crystal; space group; case; functional; work function φ [eV]
SrMg4; I4/m, No. 87; (1 1 0)-oriented surface, 10.2 Å film; DFT-PBEsol; 3.7